| Crystal | Space group | Case | Functional | Remark | γ_surf [J m⁻²] |
|---|---|---|---|---|---|
| hexagonal titanium orthosilicate | No. 186 | (101̄0)-oriented surface, 4.8 Å film | MACE-MPA-0 (machine-learned potential) | - | 1.14 |
| Ni2B | Pnma | (001) surface, 6.2 Å film | HSE12 | doubtful: it includes the strain energy of another functional's geometry | 2.12 |
| hexagonal ruthenium monoboride | No. 187 | (112̄0)-oriented surface, 9.9 Å film | r2SCAN | - | 3.15 |
| cubic TaRhCuGa | No. 216 | (1 1 0)-oriented surface, 6.5 Å film | optB88-vdW | doubtful: it includes the strain energy of another functional's geometry | 1.82 |